Calculated properties

* TaW2MoP4 in P-6m2: hybrid DFT (HSE06) (remark: doubtful: it includes the strain energy of another functional's geometry) E_f -0.68 eV per atom
* pyrochlore calcium pyroniobate, Cu_Nb, substitution level 1/8: PBE0 calculated electronic gap between occupied and empty levels 0.586 eV
* monoclinic B6P5Sb in Cm, No. 8, Ge_P (site 4 of 5), substitution level 1/10: r2SCAN+rVV10 substitution energy 1.88 eV
* hexagonal NbAu2 in P6/mmm, No. 191, Ge_Au, substitution level 1/18: DFT (LDA) N(E) within ~0.4 eV of E_F 0.593 states/eV per atom
* rhombohedral KIrSe2 in R-3m, No. 166: DFT (r2SCAN) calculated band gap 1.23 eV
* PtSiGe in P4/mmm: MACE-MPA-0 (machine-learned potential) V/N 17.5 Å^3/atom
* monoclinic Hg3Se2Te in Cc, No. 9, (010) facet, 6.7 Å thick: DFT (LDA) (remark: doubtful: it includes the strain energy of another functional's geometry) E_surf 0.29 J/m2
* IrCoNiAl3 in Amm2, (010) surface, 4.1 Å film: DFT (PBEsol) magnetic moment 0.00 Bohr magnetons per atom